Calculated properties

Ga0.7Zr0.3O1.41N0.16 in contact with gallium nitride was studied in r2SCAN with hybrid band edges (remark: a learned potential made the glass; this method failed a lab check: barrier for electrons), where its conduction band offset (CBO, Ga0.7Zr0.3O1.41N0.16 relative to GaN) equals 0.926 eV.